Simulation summary

Within r²SCAN+rVV10, BiInS₃ in P2₁/m is found to have a 3p-projected electron count per S site in the occupied bands of 4.6 and a barycentre of the filled part of the S 3p band referenced to the valence band edge Ev of -2.24 eV.

Within r²SCAN, Rh2AuZn3 in P4/mmm is found to have a Drude plasma frequency of 5.33 eV, a Fermi-surface rms average of vF of 7.80 ×10⁵ m/s, a figure of merit ρ0λ of 14.1 ×10⁻¹⁶ Ω m², a min. plasma freq. of 4.69 eV, a maximum plasma frequency of 5.63 eV and a ρ × λ (best axis) of 12.3 ×10⁻¹⁶ Ω m².